Calculated properties

When the (110) facet of PdRuSc2 (P4/mmm) (4.6 Å film) is calculated with r²SCAN+SOC, the electron work function is 3.84 eV.
We ran DFT-HSE06 on the (100) facet of In2PdRhLa (P4/nmm) (9.1 Å film) and found that its electron work function is 3.68 eV.
We ran r²SCAN+SOC on the (10-10) surface of Zr2V3Pt (P63/mmc) (13.2 Å film) and found that its electron work function is 3.64 eV.
We ran DFT-HSE06 on the (001) facet of Al3GaW3Ge2 (C2) (6.7 Å film) and found that its electron work function is 4.34 eV.
When a Cr_{Mn} center in a sheet of Mn3VTe8 (1 in 9) is calculated with DFT-HSE06, the electron work function is 5.37 eV.
We ran HISS on the (110) facet of Zn2Cu4Y3 (C2/m) (7.8 Å film) and found that its electron work function is 3.50 eV.
When the (11-20) surface of RaWF6 (R-3m) (3.8 Å film) is calculated with N12, the electron work function is 3.48 eV.
When the (110) facet of Fe3RuTi4 (P4/mmm) (4.2 Å film) is calculated with DFT-HSE06, the electron work function is 4.26 eV.
We ran DFT (LDA) on the (010) facet of Y6PSe3S2 (C2/m) (17.7 Å film) and found that its electron work function is 2.98 eV.
When the (10-10) facet of Ga5RhZr3 (P-62m) (5.7 Å film) is calculated with DFT-r2SCAN, the electron work function is 3.82 eV.
We ran r²SCAN+D4 on a sheet of gray arsenic (R-3m) (4 layers) and found that its electron work function is 4.33 eV. In the lab, As (R-3m) shows a work function of 4.79 eV (photoelectric).
When the (101) facet of Au2Ti (I4/mmm) (15.8 Å film) is calculated with HISS (remark: doubtful), the electron work function is 4.81 eV.
We ran DFT-HSE06 on a (001) film of thorium mononitride (about 13 Å thick) and found that its electron work function is 1.63 eV.
We ran DFT-r2SCAN on the (100) surface of HfCuSi2 (P4/nmm) (9.1 Å film) and found that its electron work function is 4.53 eV.
When the (11-20) surface of Au2InSn (R3m) (5.9 Å film) is calculated with HISS (remark: doubtful), the electron work function is 4.38 eV.
We ran DFT (LDA) on the (101) facet of PdTa (P4/mmm) (11.5 Å film) and found that its electron work function is 5.03 eV.